Relaxed structures from a DFT study of these cases:
- a 2-atom Zn cluster on hydroxylated monoclinic HfO2(-111), with 2.3 terminal OH and 2.3 bridging OH per nm²
- a single Zn adatom on hydroxylated monoclinic HfO2(-111), with 2.3 terminal OH and 2.3 bridging OH per nm²
- a 3-atom Zn cluster on hydroxylated monoclinic HfO2(-111), with 2.3 terminal OH and 2.3 bridging OH per nm²
- a 4-atom Zn cluster on hydroxylated monoclinic HfO2(-111), with 2.3 terminal OH and 2.3 bridging OH per nm²
- a 5-atom Zn cluster on hydroxylated monoclinic HfO2(-111), with 2.3 terminal OH and 2.3 bridging OH per nm²
- a 6-atom Zn cluster on hydroxylated monoclinic HfO2(-111), with 2.3 terminal OH and 2.3 bridging OH per nm²

They can include metastable forms and reference structures, such as a clean host or a free molecule. Learned potentials proposed many of the starting structures, and made any amorphous part.

A slab (H12Hf36O78Zn4), relaxed in rev-vdW-DF2 with the first 45 atoms held:
130
Lattice="11.8704 0 0 -4.9449 11.0328 0 0 0 29.8" pbc="T T F"
H 5.752 0.768 2.002
H 0.146 4.445 2.002
H 6.412 8.123 2.002
O 6.536 0.736 2.554
O 0.931 4.414 2.554
O 7.197 8.091 2.554
H 7.313 2.318 2.788
H 1.708 5.995 2.788
H -3.897 9.673 2.788
O 7.826 3.063 3.194
O 2.221 6.74 3.194
O -3.384 10.418 3.194
O 10.59 0.437 3.717
O 4.985 4.115 3.717
O -0.62 7.792 3.717
O 4.18 0.523 3.891
O -1.425 4.201 3.891
O 4.84 7.878 3.891
O 1.743 1.993 4.308
Hf 9.5 2.306 4.263
O 8.008 5.67 4.308
Hf 3.895 5.984 4.263
O 2.403 9.348 4.308
Hf -1.71 9.662 4.263
Hf 6.26 0.164 4.484
O 8.253 0.694 4.527
Hf 3.756 2.563 4.467
Hf 0.655 3.842 4.484
O 2.648 4.372 4.527
Hf -1.849 6.241 4.467
Hf 6.92 7.519 4.484
O -2.957 8.05 4.527
Hf 4.416 9.918 4.467
Hf 0.508 0.409 4.787
Hf 6.773 4.087 4.787
Hf 1.168 7.764 4.787
O 5.818 2.115 5.187
O 0.212 5.793 5.187
O 6.478 9.47 5.187
O -0.556 2.245 5.378
O 5.71 5.923 5.378
O 0.105 9.6 5.378
O 8.502 3.201 5.728
O 2.897 6.879 5.728
O -2.708 10.556 5.728
O 4.357 10.13 6.446
O 3.697 2.776 6.451
O -1.907 6.446 6.45
O 6.618 0.152 6.806
O 1.014 3.83 6.817
O 7.28 7.504 6.803
O 0.204 0.298 6.959
O 6.47 3.972 6.957
O 0.867 7.648 6.959
Hf 5.483 1.984 7.323
Hf -0.116 5.657 7.322
Hf 6.153 9.331 7.308
O 4.219 0.41 7.627
Hf -0.265 2.283 7.591
O -1.386 4.088 7.636
Hf 5.997 5.957 7.565
O 4.878 7.768 7.627
Hf 0.396 9.635 7.57
O 9.624 1.674 7.698
O 4.019 5.353 7.703
O -1.58 9.03 7.699
Hf 8.511 3.486 7.768
Hf 2.901 7.165 7.767
Hf -2.706 10.844 7.768
Hf 8.36 0.11 8.016
Hf 2.764 3.781 8.036
Hf -2.84 7.468 8.021
O 1.772 1.792 8.383
O 8.029 5.467 8.38
O 2.428 9.146 8.382
O -3.982 9.299 8.538
O 7.232 1.947 8.551
O 1.627 5.621 8.564
O 4.545 2.974 8.908
O -1.053 6.658 8.903
O 5.204 10.34 8.884
O -0.286 2.535 9.637
O 5.975 6.235 9.607
O 0.379 9.902 9.615
O -2.404 10.861 9.943
O 8.818 3.518 9.964
O 3.206 7.207 9.952
O -3.186 7.341 10.124
O 3.073 11.003 10.134
O 2.421 3.653 10.157
Hf 1.459 1.66 10.543
Hf 7.723 5.358 10.52
Hf 2.134 9.036 10.546
O 5.61 1.389 10.84
Hf 7.604 1.933 10.833
Hf 1.988 5.612 10.842
O 6.257 8.731 10.8
Hf 4.473 3.201 10.922
O -0.008 5.065 10.881
Hf -1.126 6.902 10.902
Hf -3.62 9.277 10.857
Hf 5.15 10.551 10.858
O 6.506 3.78 11.02
O 0.905 7.455 11.031
O 0.239 0.076 11.066
Hf 4.998 7.141 11.1
Hf -0.608 10.823 11.096
Hf -1.275 3.463 11.168
O 9.651 1.526 11.443
O 4.039 5.257 11.47
O -1.551 8.934 11.468
O 3.244 1.617 11.619
O -2.385 5.354 11.599
O 3.915 9.008 11.646
O 0.47 2.658 12.155
O 6.684 6.38 12.177
O 1.08 10.049 12.176
H 7.215 7.172 12.537
H 0.97 3.369 12.628
H 1.598 10.77 12.617
O 7.97 8.619 12.787
O 7.329 1.525 12.866
O 1.732 5.149 12.873
H -3.099 8.537 13.332
H 8.169 1.526 13.363
H 2.568 5.079 13.37
Zn 5.598 2.956 13.759
Zn -0.119 6.212 13.857
Zn 9.839 4.19 13.991
Zn 7.312 4.936 14.541

A slab (H12Hf36O78Zn4), relaxed in PBEsol with the first 45 atoms held:
130
Lattice="11.8704 0 0 -4.9449 11.0328 0 0 0 29.8" pbc="T T F"
H 5.752 0.768 2.002
H 0.146 4.445 2.002
H 6.412 8.123 2.002
O 6.536 0.736 2.554
O 0.931 4.414 2.554
O 7.197 8.091 2.554
H 7.313 2.318 2.788
H 1.708 5.995 2.788
H -3.897 9.673 2.788
O 7.826 3.063 3.194
O 2.221 6.74 3.194
O -3.384 10.418 3.194
O 10.59 0.437 3.717
O 4.985 4.115 3.717
O -0.62 7.792 3.717
O 4.18 0.523 3.891
O -1.425 4.201 3.891
O 4.84 7.878 3.891
O 1.743 1.993 4.308
Hf 9.5 2.306 4.263
O 8.008 5.67 4.308
Hf 3.895 5.984 4.263
O 2.403 9.348 4.308
Hf -1.71 9.662 4.263
Hf 6.26 0.164 4.484
O 8.253 0.694 4.527
Hf 3.756 2.563 4.467
Hf 0.655 3.842 4.484
O 2.648 4.372 4.527
Hf -1.849 6.241 4.467
Hf 6.92 7.519 4.484
O -2.957 8.05 4.527
Hf 4.416 9.918 4.467
Hf 0.508 0.409 4.787
Hf 6.773 4.087 4.787
Hf 1.168 7.764 4.787
O 5.818 2.115 5.187
O 0.212 5.793 5.187
O 6.478 9.47 5.187
O -0.556 2.245 5.378
O 5.71 5.923 5.378
O 0.105 9.6 5.378
O 8.502 3.201 5.728
O 2.897 6.879 5.728
O -2.708 10.556 5.728
O 3.701 2.775 6.431
O -1.903 6.452 6.433
O 4.364 10.127 6.437
O 6.616 0.149 6.79
O 1.009 3.829 6.784
O 7.272 7.515 6.796
O 0.211 0.297 6.939
O 6.473 3.982 6.939
O 0.867 7.655 6.936
Hf 5.492 1.977 7.287
Hf -0.113 5.65 7.287
Hf 6.145 9.333 7.295
Hf -0.263 2.281 7.545
Hf 0.394 9.637 7.538
O 4.219 0.415 7.594
O -1.382 4.09 7.601
Hf 5.997 5.966 7.57
O 4.88 7.77 7.608
O 9.632 1.682 7.684
Hf 8.509 3.495 7.747
O 4.025 5.363 7.691
O -1.59 9.042 7.683
Hf -2.7 10.858 7.748
Hf 2.905 7.171 7.758
Hf 8.368 0.123 7.994
Hf 2.758 3.802 7.985
Hf -2.847 7.476 7.985
O 8.034 5.477 8.345
O 1.765 1.799 8.353
O 2.419 9.148 8.356
O 7.238 1.955 8.496
O 1.63 5.628 8.502
O -3.978 9.309 8.529
O 4.545 2.999 8.835
O -1.058 6.676 8.838
O 5.218 10.344 8.865
O -0.277 2.554 9.572
O 5.994 6.249 9.603
O 0.364 9.909 9.564
O 8.812 3.524 9.912
O 3.203 7.192 9.937
O -2.403 10.888 9.913
O 8.028 0 10.07
O 2.428 3.663 10.075
O -3.172 7.345 10.085
Hf 1.469 1.697 10.512
Hf 7.739 5.347 10.486
Hf 2.107 9.039 10.495
O 5.598 1.4 10.738
O -0.004 5.08 10.742
Hf 7.597 1.932 10.792
Hf 4.493 3.213 10.797
Hf 1.997 5.608 10.801
Hf -1.11 6.881 10.798
Hf -3.597 9.303 10.755
Hf 5.147 10.585 10.836
O 6.283 8.762 10.879
O 0.255 0.102 10.999
Hf -1.249 3.474 11.043
O 6.509 3.766 10.979
O 0.895 7.451 11.001
Hf -0.589 10.839 11.04
Hf 4.994 7.159 11.123
O 9.661 1.582 11.406
O 4.064 5.229 11.394
O -1.568 8.932 11.413
O 3.898 9.046 11.486
O 3.267 1.669 11.561
O -2.334 5.343 11.556
O 0.433 2.736 12.087
O 6.744 6.321 12.085
O 1.078 10.087 12.079
H 0.964 3.522 12.475
H 7.281 7.006 12.547
H 1.61 10.875 12.465
O 7.29 1.272 12.701
O 1.698 4.95 12.71
O -3.803 8.78 12.807
H 8.085 1.183 13.26
H 2.492 4.926 13.27
H -2.939 8.759 13.259
Zn 6.369 9.072 13.875
Zn 4.196 7.566 14.098
Zn 3.999 10.031 14.521
Zn 5.279 8.516 16.157

A slab (H12Hf36O78Zn4), relaxed in rev-vdW-DF2 with the first 45 atoms held:
130
Lattice="11.8704 0 0 -4.9449 11.0328 0 0 0 29.8" pbc="T T F"
H 5.752 0.768 2.002
H 0.146 4.445 2.002
H 6.412 8.123 2.002
O 6.536 0.736 2.554
O 0.931 4.414 2.554
O 7.197 8.091 2.554
H 7.313 2.318 2.788
H 1.708 5.995 2.788
H -3.897 9.673 2.788
O 7.826 3.063 3.194
O 2.221 6.74 3.194
O -3.384 10.418 3.194
O 10.59 0.437 3.717
O 4.985 4.115 3.717
O -0.62 7.792 3.717
O 4.18 0.523 3.891
O -1.425 4.201 3.891
O 4.84 7.878 3.891
O 1.743 1.993 4.308
Hf 9.5 2.306 4.263
O 8.008 5.67 4.308
Hf 3.895 5.984 4.263
O 2.403 9.348 4.308
Hf -1.71 9.662 4.263
Hf 6.26 0.164 4.484
O 8.253 0.694 4.527
Hf 3.756 2.563 4.467
Hf 0.655 3.842 4.484
O 2.648 4.372 4.527
Hf -1.849 6.241 4.467
Hf 6.92 7.519 4.484
O -2.957 8.05 4.527
Hf 4.416 9.918 4.467
Hf 0.508 0.409 4.787
Hf 6.773 4.087 4.787
Hf 1.168 7.764 4.787
O 5.818 2.115 5.187
O 0.212 5.793 5.187
O 6.478 9.47 5.187
O -0.556 2.245 5.378
O 5.71 5.923 5.378
O 0.105 9.6 5.378
O 8.502 3.201 5.728
O 2.897 6.879 5.728
O -2.708 10.556 5.728
O 3.695 2.771 6.447
O -1.91 6.446 6.449
O 4.358 10.122 6.451
O 6.619 0.145 6.805
O 1.013 3.825 6.801
O 7.276 7.51 6.811
O 0.207 0.293 6.957
O 6.47 3.978 6.958
O 0.864 7.651 6.955
Hf 5.493 1.979 7.31
Hf -0.112 5.653 7.31
Hf 6.147 9.334 7.316
O 4.219 0.412 7.627
Hf -0.265 2.277 7.573
O -1.382 4.088 7.635
Hf 5.997 5.96 7.598
O 4.88 7.767 7.642
Hf 0.393 9.632 7.567
O 9.629 1.673 7.695
O 4.023 5.354 7.702
O -1.591 9.032 7.694
Hf 8.506 3.487 7.767
Hf 2.904 7.163 7.775
Hf -2.702 10.848 7.767
Hf 8.363 0.113 8.024
Hf 2.755 3.79 8.018
Hf -2.85 7.465 8.018
O 1.769 1.791 8.386
O 8.037 5.47 8.383
O 2.424 9.142 8.389
O 7.233 1.948 8.532
O 1.628 5.623 8.538
O -3.982 9.301 8.564
O 4.55 2.994 8.881
O -1.052 6.675 8.882
O 5.219 10.341 8.903
O -0.286 2.528 9.617
O 5.987 6.228 9.647
O 0.36 9.887 9.61
O 8.814 3.513 9.954
O 3.209 7.186 9.978
O -2.399 10.875 9.953
O 2.421 3.647 10.128
O -3.176 7.332 10.138
O 3.079 11.021 10.123
Hf 7.737 5.34 10.543
Hf 2.115 9.026 10.544
Hf 1.471 1.68 10.56
O 5.597 1.377 10.783
O -0.004 5.057 10.78
Hf -3.603 9.288 10.829
Hf 7.593 1.921 10.864
Hf 4.492 3.2 10.857
Hf 1.995 5.595 10.869
Hf -1.109 6.87 10.858
O 6.274 8.741 10.904
Hf 5.146 10.572 10.885
O 6.508 3.758 11.046
O 0.251 0.091 11.057
Hf -1.258 3.458 11.102
O 0.897 7.441 11.062
Hf -0.596 10.819 11.101
Hf 4.989 7.145 11.179
O 9.661 1.565 11.479
O 4.063 5.211 11.458
O -1.563 8.915 11.477
O 3.262 1.65 11.641
O -2.337 5.326 11.636
O 3.894 9.035 11.579
O 0.427 2.705 12.164
O 6.742 6.32 12.163
O 1.075 10.058 12.161
H 0.946 3.464 12.578
H 7.266 7 12.642
H 1.597 10.819 12.569
O 7.29 1.323 12.8
O 1.69 5.004 12.803
O -3.831 8.83 12.891
H 8.074 1.274 13.373
H 2.463 5.007 13.391
H -2.985 8.812 13.373
Zn 6.279 9.323 14.012
Zn 4.254 7.475 14.197
Zn 3.678 9.883 14.986
Zn 5.431 8.309 16.366

A slab (H12Hf36O78Zn5), relaxed in r2SCAN+rVV10 with the first 45 atoms held:
131
Lattice="11.8704 0 0 -4.9449 11.0328 0 0 0 29.8" pbc="T T F"
H 5.752 0.768 2.002
H 0.146 4.445 2.002
H 6.412 8.123 2.002
O 6.536 0.736 2.554
O 0.931 4.414 2.554
O 7.197 8.091 2.554
H 7.313 2.318 2.788
H 1.708 5.995 2.788
H -3.897 9.673 2.788
O 7.826 3.063 3.194
O 2.221 6.74 3.194
O -3.384 10.418 3.194
O 10.59 0.437 3.717
O 4.985 4.115 3.717
O -0.62 7.792 3.717
O 4.18 0.523 3.891
O -1.425 4.201 3.891
O 4.84 7.878 3.891
O 1.743 1.993 4.308
Hf 9.5 2.306 4.263
O 8.008 5.67 4.308
Hf 3.895 5.984 4.263
O 2.403 9.348 4.308
Hf -1.71 9.662 4.263
Hf 6.26 0.164 4.484
O 8.253 0.694 4.527
Hf 3.756 2.563 4.467
Hf 0.655 3.842 4.484
O 2.648 4.372 4.527
Hf -1.849 6.241 4.467
Hf 6.92 7.519 4.484
O -2.957 8.05 4.527
Hf 4.416 9.918 4.467
Hf 0.508 0.409 4.787
Hf 6.773 4.087 4.787
Hf 1.168 7.764 4.787
O 5.818 2.115 5.187
O 0.212 5.793 5.187
O 6.478 9.47 5.187
O -0.556 2.245 5.378
O 5.71 5.923 5.378
O 0.105 9.6 5.378
O 8.502 3.201 5.728
O 2.897 6.879 5.728
O -2.708 10.556 5.728
O 3.704 2.769 6.431
O -1.91 6.433 6.432
O 4.361 10.133 6.44
O 6.621 0.149 6.799
O 1.004 3.828 6.789
O 7.272 7.512 6.79
O 0.204 0.3 6.948
O 6.47 3.975 6.939
O 0.862 7.651 6.937
Hf 5.499 1.978 7.298
Hf -0.112 5.649 7.292
Hf 6.139 9.342 7.304
Hf 5.995 5.958 7.543
Hf 0.393 9.632 7.543
O 4.228 0.414 7.61
Hf -0.273 2.283 7.586
O -1.382 4.09 7.63
O 4.879 7.768 7.606
O 9.629 1.677 7.694
O 4.021 5.362 7.673
O -1.593 9.037 7.661
Hf -2.695 10.856 7.736
Hf 8.515 3.491 7.754
Hf 2.903 7.172 7.752
Hf 8.368 0.11 8.013
Hf 2.758 3.801 7.976
Hf -2.849 7.471 7.97
O 1.786 1.803 8.332
O 8.03 5.469 8.349
O 2.425 9.145 8.352
O 7.247 1.955 8.516
O 1.624 5.626 8.509
O -3.98 9.317 8.518
O 4.551 3.013 8.837
O -1.049 6.686 8.838
O 5.202 10.322 8.886
O -0.257 2.547 9.614
O 5.987 6.247 9.575
O 0.356 9.863 9.572
O 3.193 7.186 9.912
O -2.393 10.886 9.891
O 8.805 3.547 9.951
O 2.433 3.661 10.076
O -3.192 7.359 10.055
O 3.054 10.991 10.101
Hf 1.476 1.686 10.461
Hf 7.723 5.364 10.497
Hf 2.119 9.028 10.505
O 5.592 1.386 10.692
Hf -3.606 9.296 10.732
Hf 7.595 1.923 10.813
Hf 4.495 3.206 10.802
O -0.011 5.074 10.793
Hf 1.984 5.598 10.805
Hf -1.106 6.913 10.794
O 6.286 8.743 10.844
Hf 5.138 10.554 10.877
O 0.27 0.094 10.989
O 6.497 3.769 10.983
Hf 4.99 7.143 11.048
O 0.908 7.441 11.024
Hf -0.594 10.838 11.029
Hf -1.319 3.539 11.114
O 9.672 1.52 11.29
O 4.06 5.25 11.404
O -1.582 8.935 11.407
O -2.362 5.437 11.517
O 3.268 1.657 11.563
O 3.898 8.976 11.557
O 0.516 2.684 12.137
O 6.667 6.348 12.112
O 1.055 10.06 12.089
H 1.014 3.493 12.491
H 7.203 7.04 12.546
H 1.564 10.823 12.483
O 7.23 1.305 12.71
O 1.728 4.931 12.724
O -3.824 8.742 12.799
H -2.961 8.689 13.227
H 2.521 4.892 13.266
H 7.914 1.164 13.384
Zn 9.745 2.78 13.73
Zn 0.136 1.337 13.761
Zn 6.678 9.793 13.831
Zn 9.815 0.277 14.516
Zn 11.629 0 16.091

A slab (H12Hf36O78Zn5), relaxed in r2SCAN+rVV10 with the first 45 atoms held:
131
Lattice="11.8704 0 0 -4.9449 11.0328 0 0 0 29.8" pbc="T T F"
H 5.752 0.768 2.002
H 0.146 4.445 2.002
H 6.412 8.123 2.002
O 6.536 0.736 2.554
O 0.931 4.414 2.554
O 7.197 8.091 2.554
H 7.313 2.318 2.788
H 1.708 5.995 2.788
H -3.897 9.673 2.788
O 7.826 3.063 3.194
O 2.221 6.74 3.194
O -3.384 10.418 3.194
O 10.59 0.437 3.717
O 4.985 4.115 3.717
O -0.62 7.792 3.717
O 4.18 0.523 3.891
O -1.425 4.201 3.891
O 4.84 7.878 3.891
O 1.743 1.993 4.308
Hf 9.5 2.306 4.263
O 8.008 5.67 4.308
Hf 3.895 5.984 4.263
O 2.403 9.348 4.308
Hf -1.71 9.662 4.263
Hf 6.26 0.164 4.484
O 8.253 0.694 4.527
Hf 3.756 2.563 4.467
Hf 0.655 3.842 4.484
O 2.648 4.372 4.527
Hf -1.849 6.241 4.467
Hf 6.92 7.519 4.484
O -2.957 8.05 4.527
Hf 4.416 9.918 4.467
Hf 0.508 0.409 4.787
Hf 6.773 4.087 4.787
Hf 1.168 7.764 4.787
O 5.818 2.115 5.187
O 0.212 5.793 5.187
O 6.478 9.47 5.187
O -0.556 2.245 5.378
O 5.71 5.923 5.378
O 0.105 9.6 5.378
O 8.502 3.201 5.728
O 2.897 6.879 5.728
O -2.708 10.556 5.728
O 3.699 2.767 6.438
O -1.908 6.446 6.431
O 4.362 10.121 6.432
O 6.611 0.152 6.796
O 1.012 3.822 6.793
O 7.271 7.502 6.784
O 0.207 0.302 6.939
O 6.471 3.974 6.94
O 0.866 7.656 6.944
Hf 5.482 1.979 7.301
Hf -0.111 5.657 7.296
Hf 6.155 9.332 7.294
Hf -0.269 2.278 7.541
Hf 5.996 5.953 7.544
O 4.224 0.41 7.624
O -1.381 4.091 7.609
O 4.887 7.769 7.627
Hf 0.39 9.634 7.578
O 9.618 1.682 7.668
Hf 8.515 3.498 7.741
O 4.024 5.354 7.675
Hf 2.905 7.167 7.748
O -1.584 9.038 7.679
Hf -2.693 10.85 7.759
Hf 8.361 0.114 7.976
Hf 2.763 3.796 8.002
Hf -2.85 7.478 7.979
O 8.033 5.471 8.347
O 2.444 9.146 8.346
O 1.766 1.797 8.366
O 7.232 1.953 8.521
O 1.633 5.63 8.497
O -3.971 9.308 8.497
O -1.067 6.684 8.837
O 5.213 10.366 8.841
O 4.55 2.977 8.865
O -0.299 2.526 9.573
O 5.98 6.211 9.576
O 0.392 9.888 9.608
O 8.815 3.526 9.905
O 3.203 7.18 9.927
O -2.407 10.87 9.944
O 2.447 3.692 10.102
O -3.199 7.325 10.076
O 3.088 11.022 10.078
Hf 1.445 1.675 10.5
Hf 7.74 5.364 10.488
Hf 2.122 9.026 10.489
Hf 7.6 1.936 10.746
O -0.019 5.056 10.693
O 6.266 8.753 10.717
Hf 1.958 5.607 10.832
Hf -1.122 6.886 10.8
Hf -3.605 9.277 10.813
Hf 5.159 10.576 10.8
O 5.608 1.392 10.856
Hf 4.49 3.195 10.856
O 6.522 3.776 10.943
O 0.236 0.094 11.011
Hf -1.26 3.476 11.038
Hf 5.012 7.199 11.01
O 0.894 7.437 10.98
Hf -0.629 10.818 11.145
O 9.634 1.57 11.409
O -1.546 8.877 11.357
O 3.227 1.684 11.512
O 4.078 5.285 11.493
O 3.937 9.034 11.55
O -2.348 5.333 11.57
O 0.403 2.712 12.095
O 6.649 6.37 12.11
O 1.152 9.998 12.084
H 0.908 3.468 12.504
H 7.169 7.095 12.545
H 1.634 10.649 12.618
O 1.601 5.041 12.732
O 7.956 8.682 12.723
O 7.383 1.54 12.823
H 8.229 1.509 13.282
H -3.162 8.728 13.321
H 2.261 4.982 13.438
Zn 4.79 4.814 13.467
Zn 5.872 2.455 13.823
Zn 3.821 0.678 13.867
Zn 3.626 3.062 14.902
Zn 5.702 4.082 15.726

A slab (H12Hf36O78Zn5), relaxed in r2SCAN+rVV10 with the first 45 atoms held:
131
Lattice="11.8704 0 0 -4.9449 11.0328 0 0 0 29.8" pbc="T T F"
H 5.752 0.768 2.002
H 0.146 4.445 2.002
H 6.412 8.123 2.002
O 6.536 0.736 2.554
O 0.931 4.414 2.554
O 7.197 8.091 2.554
H 7.313 2.318 2.788
H 1.708 5.995 2.788
H -3.897 9.673 2.788
O 7.826 3.063 3.194
O 2.221 6.74 3.194
O -3.384 10.418 3.194
O 10.59 0.437 3.717
O 4.985 4.115 3.717
O -0.62 7.792 3.717
O 4.18 0.523 3.891
O -1.425 4.201 3.891
O 4.84 7.878 3.891
O 1.743 1.993 4.308
Hf 9.5 2.306 4.263
O 8.008 5.67 4.308
Hf 3.895 5.984 4.263
O 2.403 9.348 4.308
Hf -1.71 9.662 4.263
Hf 6.26 0.164 4.484
O 8.253 0.694 4.527
Hf 3.756 2.563 4.467
Hf 0.655 3.842 4.484
O 2.648 4.372 4.527
Hf -1.849 6.241 4.467
Hf 6.92 7.519 4.484
O -2.957 8.05 4.527
Hf 4.416 9.918 4.467
Hf 0.508 0.409 4.787
Hf 6.773 4.087 4.787
Hf 1.168 7.764 4.787
O 5.818 2.115 5.187
O 0.212 5.793 5.187
O 6.478 9.47 5.187
O -0.556 2.245 5.378
O 5.71 5.923 5.378
O 0.105 9.6 5.378
O 8.502 3.201 5.728
O 2.897 6.879 5.728
O -2.708 10.556 5.728
O 3.706 2.781 6.431
O -1.907 6.454 6.439
O 4.364 10.129 6.431
O 6.616 0.143 6.785
O 1.007 3.835 6.795
O 7.285 7.507 6.794
O 6.471 3.981 6.939
O 0.863 7.653 6.94
O 0.206 0.299 6.95
Hf 5.495 1.978 7.292
Hf -0.125 5.66 7.307
Hf 6.158 9.331 7.289
Hf 5.998 5.963 7.535
Hf 0.389 9.632 7.547
O 4.223 0.415 7.595
Hf -0.267 2.286 7.581
O -1.386 4.086 7.606
O 4.88 7.768 7.579
O 9.633 1.669 7.7
O 4.024 5.364 7.689
Hf 2.906 7.177 7.744
O -1.586 9.036 7.69
Hf -2.698 10.854 7.746
Hf 8.518 3.485 7.755
Hf 8.358 0.112 7.981
Hf 2.756 3.8 7.977
Hf -2.835 7.469 8.012
O 1.793 1.805 8.333
O 2.425 9.145 8.349
O 8.03 5.469 8.354
O 7.237 1.948 8.493
O 1.629 5.635 8.519
O -3.98 9.31 8.524
O 4.553 3.005 8.841
O -1.068 6.647 8.872
O 5.189 10.294 8.853
O -0.249 2.569 9.601
O 6.006 6.297 9.569
O 0.382 9.921 9.573
O 8.799 3.512 9.931
O 3.225 7.198 9.911
O -2.382 10.889 9.911
O 2.445 3.68 10.086
O -3.188 7.364 10.12
O 3.071 11.01 10.073
Hf 1.474 1.691 10.477
Hf 7.737 5.354 10.469
Hf 2.13 9.051 10.498
O 5.609 1.404 10.727
Hf 7.61 1.924 10.807
Hf 4.502 3.211 10.8
Hf 1.997 5.622 10.773
Hf -3.607 9.327 10.78
Hf 5.147 10.573 10.803
O 0.227 0.107 10.877
O 0.018 5.07 10.862
Hf -1.105 6.886 10.883
O 0.917 7.462 10.932
O 6.3 8.748 10.927
O 6.505 3.781 11.007
Hf 4.997 7.157 11.041
Hf -0.581 10.863 11.042
Hf -1.285 3.479 11.149
O 9.673 1.52 11.342
O 4.05 5.255 11.436
O -1.534 8.941 11.403
O -2.379 5.341 11.485
O 3.283 1.677 11.56
O 3.912 9.013 11.564
O 0.495 2.63 12.081
O 6.634 6.307 12.129
O 1.085 10.076 12.095
H 1.605 10.802 12.526
O 7.316 1.37 12.732
H 0.959 3.233 12.676
O 1.764 5.337 12.841
H 6.47 5.634 12.798
O -3.57 9.3 12.85
H 8.079 1.431 13.316
H 2.586 5.322 13.341
H 7.507 9.286 13.391
Zn -1.942 8.271 13.55
Zn 0.142 6.221 13.798
Zn -1.764 4.283 13.877
Zn -1.947 6.407 15.218
Zn -0.186 8.11 15.409

A slab (H12Hf36O78Zn5), relaxed in r2SCAN+rVV10 with the first 45 atoms held:
131
Lattice="11.8704 0 0 -4.9449 11.0328 0 0 0 29.8" pbc="T T F"
H 5.752 0.768 2.002
H 0.146 4.445 2.002
H 6.412 8.123 2.002
O 6.536 0.736 2.554
O 0.931 4.414 2.554
O 7.197 8.091 2.554
H 7.313 2.318 2.788
H 1.708 5.995 2.788
H -3.897 9.673 2.788
O 7.826 3.063 3.194
O 2.221 6.74 3.194
O -3.384 10.418 3.194
O 10.59 0.437 3.717
O 4.985 4.115 3.717
O -0.62 7.792 3.717
O 4.18 0.523 3.891
O -1.425 4.201 3.891
O 4.84 7.878 3.891
O 1.743 1.993 4.308
Hf 9.5 2.306 4.263
O 8.008 5.67 4.308
Hf 3.895 5.984 4.263
O 2.403 9.348 4.308
Hf -1.71 9.662 4.263
Hf 6.26 0.164 4.484
O 8.253 0.694 4.527
Hf 3.756 2.563 4.467
Hf 0.655 3.842 4.484
O 2.648 4.372 4.527
Hf -1.849 6.241 4.467
Hf 6.92 7.519 4.484
O -2.957 8.05 4.527
Hf 4.416 9.918 4.467
Hf 0.508 0.409 4.787
Hf 6.773 4.087 4.787
Hf 1.168 7.764 4.787
O 5.818 2.115 5.187
O 0.212 5.793 5.187
O 6.478 9.47 5.187
O -0.556 2.245 5.378
O 5.71 5.923 5.378
O 0.105 9.6 5.378
O 8.502 3.201 5.728
O 2.897 6.879 5.728
O -2.708 10.556 5.728
O 3.704 2.795 6.437
O -1.887 6.469 6.428
O 4.367 10.146 6.436
O 6.621 0.162 6.796
O 1.027 3.824 6.797
O 7.277 7.521 6.788
O 0.204 0.301 6.942
O 0.866 7.655 6.946
O 6.467 3.979 6.951
Hf 5.481 1.99 7.305
Hf -0.097 5.651 7.29
Hf 6.145 9.339 7.301
Hf -0.265 2.287 7.546
Hf 0.396 9.647 7.542
O 4.215 0.406 7.552
O -1.381 4.091 7.556
Hf 5.997 5.971 7.573
O 4.871 7.772 7.57
O 9.633 1.683 7.706
Hf 8.517 3.506 7.734
O 4.032 5.352 7.728
O -1.572 9.034 7.713
Hf -2.694 10.852 7.745
Hf 2.912 7.171 7.757
Hf 8.369 0.121 7.998
Hf 2.773 3.783 8.024
Hf -2.846 7.472 7.97
O 8.067 5.486 8.307
O 2.421 9.162 8.338
O 1.762 1.789 8.354
O 7.234 1.966 8.519
O 1.636 5.624 8.52
O -3.98 9.315 8.522
O 4.496 2.888 8.887
O -1.067 6.62 8.851
O 5.193 10.311 8.878
O -0.252 2.635 9.573
O 6.065 6.339 9.565
O 0.412 10.017 9.581
O 8.863 3.548 9.888
O 3.219 7.257 9.924
O -2.374 10.876 9.898
O 8.02 0.029 10.099
O 2.398 3.645 10.143
O -3.149 7.375 10.075
Hf 7.749 5.386 10.445
Hf 1.496 1.695 10.483
Hf 2.142 9.058 10.471
Hf 7.604 2.015 10.735
O 6.486 3.811 10.728
Hf 2.024 5.644 10.8
Hf -1.099 6.9 10.8
Hf -3.585 9.311 10.76
O 0.262 0.122 10.943
Hf 4.489 3.209 10.903
O 0.034 5.077 10.894
O 0.886 7.477 10.861
O 6.299 8.794 10.914
Hf 5.153 10.605 10.862
O 5.669 1.415 11.007
Hf -1.258 3.51 11.044
Hf 5.001 7.218 11.108
Hf -0.587 10.842 11.079
O 4.119 5.246 11.166
O 9.642 1.574 11.399
O -1.551 8.941 11.42
O -2.335 5.365 11.549
O 3.889 9.077 11.54
O 3.241 1.586 11.568
O 6.77 6.306 12.041
O 0.333 2.606 12.149
O 1.054 9.952 12.115
H 0.075 1.881 12.735
H 7.244 6.829 12.698
O 7.68 2.405 12.814
O 2.046 5.449 12.79
O -3.799 8.984 12.85
H 1.513 10.145 12.944
H 6.887 2.787 13.227
H 1.308 5.146 13.323
H -2.971 9.008 13.342
Zn 4.372 4.859 13.417
Zn 8.61 0.878 13.652
Zn 6.314 9.611 13.666
Zn 4.307 7.412 13.928
Zn 4.024 9.723 14.596
